According to PBEsol on HSE06 geometries, the Mn_Ga-Sc_Ga associate in wurtzite GaN (P6_3mc) (charge +2, spin 1, about Cs symmetry, nucleus: Ga with 4 N at 1.92 to 2.04 Å, 3.21 Å from the atom with the most spin, mean of 2 alike) has a ⁶⁹Ga quadrupole coupling constant of 27.7 MHz and a ∫(ρ↑ − ρ↓) dV over the atom's Voronoi cell of 0.010 electrons.